{"compound": "molecular O2 at an interstitial site in a-Ga-Zn-O (Ga:Zn atomic ratio 1:2)", "system": "cavity-adjacent position occupied in the 0 charge state by spin-triplet O2, with a 2.48 Å Zn–O bond and the second O uncoordinated by metal", "method": "HSE06 hybrid DFT", "remark": "a learned potential made the glass; not checked against measurements, and a related check on crystals missed; one site in one model; includes a lasting rearrangement of the glass", "effective correlation energy U [eV]": 0.05}
{"compound": "Ti2CN", "space_group": "I41/amd", "system": "Ru on C's site, an ordered alloy", "method": "r2SCAN meta-GGA", "Bader charge of Ru [e]": -1.21, "magnetic moment of Ru [μB]": 0.0, "relaxation volume [Å³]": 12.9, "shortest Ru-Ti distance [Å]": 2.30}
{"compound": "P substituting for Si at the (011) twin boundary in MnP-type NiSi", "system": "3.01 solute atoms per nm²", "method": "r2SCAN + Landauer transport", "remark": "this method missed its lab check on pure metals' clean boundaries; may not be converged", "specific resistance added to the clean boundary's [fΩ m²]": 0.020, "specific resistance [fΩ m²]": 1.86, "mean electron reflection probability [%]": 51.2, "Landauer conductance per area [×10¹⁵ S/m²]": 0.2751}
{"compound": "non-crystalline Si2N2O", "system": "reaction Si-O + HBr → Si-Br + H-O of one molecule with one Si-O bond, at one 1.63 Å bond picked for a low transition state and for a low product, with the attacked Si bonded to 3 O and 1 N, and the leaving O to 2 Si at an angle of 120° to the bond, at the transition state", "method": "r2SCAN+rVV10", "remark": "a learned potential made the glass; the attacked bond doesn't fully break", "distance from the attacked Si to the leaving O [Å]": 1.73, "distance from the attacked Si to the molecule's Br [Å]": 3.13, "distance from the molecule's Br to the transferred H [Å]": 1.77, "distance from the leaving O to the transferred H [Å]": 1.10}